According to r2SCAN with HSE06's shift, amorphous Nb-doped HfO₂ (24 cation % Nb) (remark: a learned potential made the glass) has a calculated Eg (Tauc) of 4.44 eV and a refractive index n at λ = 633 nm of 2.126.
According to r2SCAN+rVV10, amorphous In-Zn-Hf-O (cation ratio In:Zn:Hf = 64:28:8) (remark: a learned potential made the glass) has a density (d) of 6.863 g/cm^3, a tensile modulus of 110 GPa, a mean number of nearest neighbours around a cation of 5.33, a mean nearest-neighbour bond distance of 2.118 Å and a formation energy E_f of -1.91 eV/atom.
At the r2SCAN with HSE06's shift level, amorphous Ge16Sn10Se74 (remark: a learned potential made the glass; this method failed a lab check: Tauc gap, between like materials) shows a calculated Eg (Tauc) of 1.62 eV.
According to r2SCAN with HSE06's shift, amorphous Al-P-O (cation ratio Al:P = 70:30) (remark: a learned potential made the glass) has a calculated Eg (Tauc) of 6.39 eV and a refractive index n at λ = 633 nm of 1.600.
At the r2SCAN+rVV10 level, amorphous germanium-antimony-tellurium-selenium (23 at.% Ge, 8 at.% Sb, 20 at.% Te and 49 at.% Se) (remark: a learned potential made the glass) shows a density (d) of 4.664 g/cm^3, a tensile modulus of 16.0 GPa, an average coordination number Z of 2.60, a mean nearest-neighbour bond distance of 2.508 Å and a formation energy E_f of -0.129 eV/atom.
At the r2SCAN+D3 level, amorphous silicon-arsenic-antimony-tellurium (11.5 at.% Si, 24 at.% As, 23 at.% Sb and 41.5 at.% Te) (remark: a learned potential made the glass) shows an energy of formation of 0.0436 eV/atom.
According to r2SCAN with HSE06's shift, amorphous Ga54Sn46 oxide (remark: a learned potential made the glass) has a refractive index n at λ = 633 nm of 2.006.
At the r²SCAN level, amorphous Al₁₆.₆Si₁₅.₁Hf₇.₉O₃₉.₂N₂₁.₁ (remark: a learned potential made the glass) shows a zero-frequency dielectric constant of 10.0.
According to r²SCAN, amorphous (Zr₀.₆₄Si₀.₂Hf₀.₁₆)O₂ (remark: a learned potential made the glass) has a zero-frequency dielectric constant of 18.7.
According to r²SCAN, amorphous Si₀.₈₆₅N₀.₁₃₅:H (48 at.% H, 2.091 g/cc) (remark: a learned potential made the glass) has a zero-frequency dielectric constant of 10.5.
At the r2SCAN+rVV10 level, amorphous Hf₂₃.₅Zr₁₁.₁O₅₈.₃N₇.₂ (remark: a learned potential made the glass) shows a density (d) of 8.257 g/cm^3, a tensile modulus of 149 GPa, a mean number of nearest neighbours around a cation of 6.26, a mean nearest-neighbour bond distance of 2.122 Å and a formation energy E_f of -3.46 eV/atom.
At the r2SCAN+rVV10 level, amorphous C56H44 at 1.779 g/cm³ (remark: a learned potential made the glass) shows a tensile modulus of 104 GPa, an average coordination number Z of 3.37, a mean nearest-neighbour bond distance of 1.464 Å, a formation energy E_f of 0.130 eV/atom and a pressure P of 7.5 GPa.